First-principles data

compound  space group  case  method  wire-grid extinction ratio at 193 nm [dB]  wire-grid transmittance at 193 nm [%]
stannite-type HgCu2SiTe4  -  -  Meep, on r2SCAN+rVV10 with the gap of HSE06  24.4  29
BeY3Ge2  Pnma  gap: HSE06, wavelength: 193, period: 100, width: 30, height: 150  Meep, on r2SCAN+rVV10  20.2  31
BiSnSm  Cmcm  -  Meep, on r2SCAN+rVV10  14.7  31
ZnAl2Te4  I-4  -  Meep, on r2SCAN with the gap of HSE06  21.4  32